DFT results

| Crystal | Space group | Method | Result |
|---|---|---|---|
| CaNpO8P2 | C2 | r²SCAN | electron effective mass m* 27.00 m_e |
| BPdRh | Fdd2 | r²SCAN | ρλ along the worst axis 20.8 ×10⁻¹⁶ Ω m² |
| Cl3ILa4O4 | P4mm | r2SCAN+rVV10 | hole effective mass in the ab plane 0.94 m_e |
| Sr4CaF10 | I4/m | r²SCAN | bulk elastic modulus 77 GPa |
| Be5Fe | F-43m | r²SCAN | largest sphere-integrated spin magnetic moment 2.30 μ_B |
| C2InSTi4 | P-6m2 | r²SCAN | shear modulus μ 121 GPa; modulus of elasticity 288 GPa; Poisson's ratio 0.19; volumetric mass density 5.47 g/cc; bulk modulus 156 GPa; elastic anisotropy index Aᵁ 0.01 |
| As2Ca6NP | P2_1/c | r2SCAN+rVV10 | electric field gradient Vzz at N 1.01 ×10²¹ V/m²; quadrupole asymmetry parameter for nitrogen 0.96; magnitude of the N quadrupole coupling constant 0.500 MHz; highest zero-field quadrupole resonance frequency of the N nuclei 0.495 MHz |
| CrF6In2 | P-1 | HSE06 | calculated band gap 2.51 eV |
| Br6K2RuTl | P-1 | HSE06 | calculated min. direct gap 1.98 eV |
| C18H28N4O2S2Si | P-1 | r2SCAN+rVV10 | electron DOS mass mde 10 m_e; Nc at 300 K 7.9e+20 cm⁻³; energy separation to the next conduction band 0.01 eV; effective mass of holes 8.0 m_e; valence band DOS mass 8.0 m_e; hole effective density of states (Nv) at 300 K 5.6e+20 cm⁻³ |
| Au2Cu2Hf | R-3m | r²SCAN | volume-normalised absorption cross-section of a small spherical particle in water over 400–700 nm 17 μm²/μm³; volume-normalised absorption cross-section of a small spherical particle in water over 700–1350 nm 7.8 μm²/μm³ |
| ThGeS | I4/mmm | r²SCAN | second-order elastic constant C11 182 GPa; second-order elastic constant C12 69.8 GPa; second-order elastic constant C13 63.8 GPa; second-order elastic constant C33 187 GPa; second-order elastic constant C44 61.8 GPa; second-order elastic constant C66 70.4 GPa |